{"formula": "TiZrPb2O6", "sg": "P4mm", "case": "-1.2% equibiaxial strain in (001)", "xc": "r2SCAN+rVV10", "lowest optical phonon frequency at Γ (imaginary shown as negative) [cm-1]": 41.57}
{"formula": "L12 La3In", "sg": "Pm-3m", "xc": "r2SCAN+SOC", "lowest optical phonon frequency at Γ (imaginary shown as negative) [cm-1]": 28.33}
{"formula": "Zn8Se7Te", "sg": "R3m", "xc": "Stillinger-Weber (force field)", "lowest optical phonon frequency at Γ (imaginary shown as negative) [cm-1]": 25.83}
{"formula": "Al3Ga2P5", "sg": "I-4m2", "case": "1.5 GPa", "xc": "DFT-PBE", "lowest optical phonon frequency at Γ (imaginary shown as negative) [cm-1]": 85.46, "mean electronic dielectric constant ε_∞": 9.000, "zero-frequency electronic refractive index (directional average)": 3.000}